Relaxed structures from a DFT study of a free-standing 1.17 nm thick (10-10) film of Pt2Al3 (P-3m1); 10 atomic layers, both faces Al-terminated

They can include metastable forms, forms that only their symmetry keeps from distorting, and reference structures, such as a clean host or a free molecule. Many lattices were held, and may come from another functional.

A film (10 Al and 6 Pt atoms), relaxed in PBEsol:
16
Lattice="4.2083 0 0 0 5.1893 0 0 0 25.9" pbc="T T F"
Al 2.104 0.359 7.529
Pt 0 0.759 8.653
Al 0 3.265 8.823
Pt 2.104 4.27 9.906
Al 2.104 1.78 9.983
Al 0 5.187 11.099
Al 2.104 3.356 12.342
Pt 2.104 0.847 12.367
Pt 0 4.342 13.533
Al 0 1.834 13.558
Al 2.104 0.002 14.801
Al 0 3.409 15.917
Pt 0 0.92 15.994
Al 2.104 1.924 17.077
Pt 2.104 4.43 17.247
Al 0 4.83 18.371

A film (10 Al and 6 Pt atoms), relaxed in r2SCAN:
16
Lattice="4.2083 0 0 0 5.1893 0 0 0 25.9" pbc="T T F"
Al 2.104 0.361 7.542
Pt 0 0.771 8.637
Al 0 3.268 8.826
Pt 2.104 4.263 9.904
Al 2.104 1.779 9.98
Al 0 0.003 11.094
Al 2.104 3.359 12.342
Pt 2.104 0.857 12.366
Pt 0 4.333 13.534
Al 0 1.83 13.558
Al 2.104 5.186 14.806
Al 0 3.41 15.92
Pt 0 0.926 15.996
Al 2.104 1.921 17.074
Pt 2.104 4.419 17.263
Al 0 4.828 18.358
